compound  case  method  remark  result
the gas-phase dissociative ionization e⁻ + SnH(NH2)2 → Sn(NH2)2⁺ + H + 2 e⁻  -  CCSD(T)//ωB97X-D3(BJ)  not checked against measurements  thermodynamic threshold (T = 0 K) 9.54 eV
non-crystalline In–Ga–Zn oxide with [In]:[Ga]:[Zn] = 3:1:2  O atom (bonded to 1 In, 1 Ga and 1 Zn; 3.41 Å from the defect) at interstitial H (charge -1; as a hydroxyl; nearest metals In at 2.7 Å, In at 2.8 Å, In at 2.8 Å, Ga at 2.9 Å and Zn at 3.3 Å)  r²SCAN  not checked against measurements; a learned potential made the glass; it may ionize in a larger cell; metals trap two of the electrons, and in HSE06 such forms are almost never as stable as charge +1; without the cell's charged background, about 0.2 eV higher per unit of positive charge; with the core hole its sign may differ  initial-state ΔBE(O 1s) vs. the O mean in the defect-free film -0.02 eV; initial-state O 1s core-level binding energy shift relative to the same atom in the defect-free structure 0.02 eV